* bare monoclinic HfO2(001), surface Hf atom (bonded to 5 O, and to Cl of the adsorbate; 0.8 Å below the adsorbate-free surface's top heavy atom; one of 2 alike) beside intact adsorbed TiCl4, coverage 0.95 per nm²: r2SCAN+rVV10 (remark: the surface is metastable, as it has a lower form; at best metastable, as a reacted form is lower) shortest bond length Hf-O 1.99 Å, longest bond length Hf-O 2.26 Å, bond length Hf-Cl (to the adsorbate) 2.71 Å